{"compound": "alpha-quartz GeO₂", "system": "Ge-site vacancy, charge-state-specific ground-state geometry", "method": "HSE", "remark": "not checked against measurements", "transition level (-2/0) above E_v [eV]": 3.66}
{"compound": "diamond-cubic Ge", "space_group": "Fd-3m", "system": "Co on Ge's site", "measured": "Ge (Fd-3m): defect level above the valence band 0.25 eV (for Co, acceptor, first level), defect level below the conduction band 0.31 eV (for Co, acceptor)", "method": "HSE", "remark": "an unsure finite-size correction; spin-orbit coupling matters here, and is left out; less sure for a partly filled d or f shell; this method missed its lab check", "acceptor level (-1/0) above E_v [eV]": 0.09, "acceptor level (-1/0) below E_c [eV]": 0.67}
{"compound": "Si", "system": "complex formed by a substitutional As dopant and a substitutional Se dopant, total spin moment of 0 μB in the +1 charge state and 1 μB in the 0 charge state", "method": "HSE", "donor level (0/+1) above E_v [eV]": 1.00, "donor level (0/+1) below E_c [eV]": 0.14}
{"compound": "4H-SiC", "system": "Si-site Tc, k configuration on the Si sublattice, M(q = +1) = 2 μ_B, M(q = 0) = 1 μ_B", "method": "HISS", "remark": "this method missed its lab check", "donor level (0/+1) above E_v [eV]": 1.83, "donor level (0/+1) below E_c [eV]": 1.85}
{"compound": "AlAs", "system": "Al-site Co, charge-state-specific ground-state geometry", "method": "HSE", "remark": "not checked against measurements", "acceptor level (-1/0) above E_v [eV]": 0.26, "pressure coefficient of the (0/-1) transition level relative to the valence band maximum [meV/GPa]": 8, "d[E_C − ε(0/-1)]/dP [meV/GPa]": -29}
{"compound": "ferroelectric LiTaO₃", "space_group": "R3c, no. 161", "system": "Li-site W", "method": "DD-RSH-CAM", "remark": "spin-orbit coupling matters here, and is left out; less sure for a partly filled d or f shell", "transition level (+3/+4) above E_v [eV]": 4.17, "transition level (+3/+4) below E_c [eV]": 2.45, "triple donor level (+2/+3) above E_v [eV]": 4.47, "triple donor level (+2/+3) below E_c [eV]": 2.16, "double donor level (+1/+2) above E_v [eV]": 5.27, "double donor level (+1/+2) below E_c [eV]": 1.35}
{"compound": "β-Si₃N₄", "space_group": "P6₃/m, no. 176", "system": "Si-site Hf", "method": "HSE", "remark": "spin-orbit coupling matters here, and is left out; less sure for a partly filled d or f shell; a charge may not be stable; the carriers may be the host's own; the host's gap may be too narrow", "transition level (-4/-2) above E_v [eV]": 5.53, "transition level (-4/-2) below E_c [eV]": 0.24}
{"compound": "W_Mo+V_Te defect complex in free-standing 2H-MoTe₂ single layer", "method": "HSE", "remark": "such values missed their lab check", "acceptor level (-1/0) above E_v [eV]": 1.10, "acceptor level (-1/0) below E_c [eV]": 0.47, "ε(0/-1) vs. vacuum [eV]": -4.12}
{"compound": "single Mo interstitial in amorphous SiOₓ, x = 1.5", "system": "mean of per-cell minimum-energy sites", "method": "DD-PBE0 on r2SCAN geometries", "remark": "not checked against measurements; the glass is a bond-switching model; this method may prefer other sites", "double donor level (+1/+2) above E_v [eV]": 1.18, "donor level (0/+1) above E_v [eV]": 2.15}
{"compound": "cubic SrTiO₃", "system": "interstitial Mo", "method": "DD-RSH-CAM", "remark": "a lower state may be missing; less sure for a partly filled d or f shell; this method missed its lab check", "transition level (+4/+5) above E_v [eV]": 2.37, "transition level (+4/+5) below E_c [eV]": 1.90, "transition level (+2/+4) above E_v [eV]": 2.99, "transition level (+2/+4) below E_c [eV]": 1.28, "double donor level (+1/+2) above E_v [eV]": 3.52, "double donor level (+1/+2) below E_c [eV]": 0.75}
{"compound": "MgO", "system": "interstitial P", "method": "HSE", "remark": "a lower state may be missing; the guest may have taken a host atom's site; the host's gap may be too narrow; this method missed its lab check", "transition level (-3/-1) above E_v [eV]": 5.92, "transition level (-3/-1) below E_c [eV]": 0.62}
{"compound": "HfZrO₄", "space_group": "Cmmm, no. 65", "system": "interstitial W", "method": "G₀W₀@r2SCAN + r2SCAN relaxation energies", "remark": "a lower state may be missing; spin-orbit coupling matters here, and is left out; less sure for a partly filled d or f shell; the carriers may be the host's own; a charge may not be stable; the host's gap may be too narrow; not converged with the cell's size; not checked against measurements", "transition level (-4/-2) above E_v [eV]": 5.15}
{"compound": "adatom of H on free-standing monolayer WS2 (2H) under 2% biaxial tension", "method": "HSE", "remark": "such values missed their lab check", "acceptor level (-1/0) above E_v [eV]": 1.96, "acceptor level (-1/0) below E_c [eV]": -0.09, "ε(0/-1) vs. vacuum [eV]": -4.06}
{"compound": "monoclinic Ga₂O₃", "system": "Ga-site W, charge-state-specific ground-state geometry", "method": "DD-r2SCAN", "remark": "not checked against measurements", "triple donor level (+2/+3) above E_v [eV]": 2.44, "pressure coefficient of the (+3/+2) transition level relative to the valence band maximum [meV/GPa]": -10, "d[E_C − ε(+3/+2)]/dP [meV/GPa]": 55}
{"compound": "Ti adatom defect in free-standing monolayer SnO", "method": "r2SCAN+rVV10 + SOC", "remark": "the same atoms are lower as another defect; one charge is never the lowest in HSE06 (negative U); such values missed their lab check", "acceptor level (-1/0) above E_v [eV]": 3.98, "acceptor level (-1/0) below E_c [eV]": -0.57, "ε(0/-1) vs. vacuum [eV]": -1.88}
{"compound": "InAl7N8", "space_group": "Cm", "system": "B on N's site, an ordered alloy, on the 2a site with 4 Al neighbours at a mean 1.94 Å", "method": "HSE", "remark": "the host's gap may be too narrow", "double acceptor level (-2/-1) above E_v [eV]": 3.35, "double acceptor level (-2/-1) below E_c [eV]": 1.20}